Within r2SCAN+rVV10, a surface O atom (bonded to 2 Al, and to N of the adsorbate; accepting an H bond from O; 0.1 Å below the adsorbate-free surface's top heavy atom) beside reacted NH (turned into NH2 (with H from the slab, on O)) on hydroxyl-terminated α-Al2O3(0001) at a bridging OH coverage of 15.3 nm⁻² (coverage 0.73 per nm²) (remark: other products may be lower) is found to have a length of the shortest oxygen–aluminum bond of 1.83 Å, a longest O–Al bond length of 1.94 Å, a distance from surface O to the bonded N atom of the adsorbate of 1.43 Å and a H···A distance as acceptor A in O–H···A of 2.12 Å.